Calculated properties

We ran LC-ωPBE-D3(BJ)/SMD//B3LYP-D4 on the aqueous cleavage of the B-N bond of B(NH2)(OH)-NHB(NH2)2 (a cluster model of boron nitride) by F⁻ (3 further explicit waters, etchant at 1 mol/L, associative path) (remark: this method missed its lab check) and found that its Gibbs energy change ΔG for forming the prereaction complex from the separated reactants at 25 °C is 37.9 kJ/mol, its ΔG of TS1 for B-F bond formation at 25 °C with respect to the separate reactants is 85.3 kJ/mol, its Gibbs free energy of the first intermediate (adduct) relative to the separated reactants at 25 °C is 74.6 kJ/mol, its ΔG of TS2 vs. separated reactants (H transfer, 25 °C) is 91.3 kJ/mol, its Gibbs free energy change from the separated reactants to the second intermediate, an adduct, at 25 °C is 88.3 kJ/mol and its Gibbs free energy of TS3 (B-N bond cleavage) relative to the separated reactants at 25 °C is 102.8 kJ/mol.